Calculated properties

bare monoclinic-phase ZrO2 (-111) substrate, surface Zr atom (bonded to 6 O, and to N of the adsorbate; 1.1 Å below the adsorbate-free surface's top heavy atom) beside intact adsorbed HNMe2, coverage 0.75 × 10¹⁴ cm⁻² by HSE06 ΔSCF on r2SCAN+rVV10 geometries (remark: its lab check passed, but had no case like this; less sure for a transition metal in a compound) -> Zr 3d5/2 chemical shift referenced to the substrate's own Zr 3d5/2 line 0.12 eV